[r2SCAN] F4 Li1 Na2 Rb1 (space group Cmcm): mean net atomic charge of Rb from Bader analysis = 0.88 e, mean net atomic charge of Na from Bader analysis = 0.89 e, mean net atomic charge of Li from Bader analysis = 0.90 e, mean net atomic charge of F from Bader analysis = -0.89 e